Calculated properties

Rb<sub>3</sub>Br<sub>2</sub>Cl (space group Cmcm); r2SCAN; minimum optical phonon frequency ω<sub>min</sub> at the Γ point (imaginary modes negative): 48.50 cm⁻¹; average electronic part of the relative permittivity: 2.360; mean long-wavelength refractive index: 1.536
spinel Ni<sub>2</sub>GeO<sub>4</sub>, +2% (001) biaxial strain, out-of-plane dimension fixed; PBEsol0; minimum optical phonon frequency ω<sub>min</sub> at the Γ point (imaginary modes negative): 159.1 cm⁻¹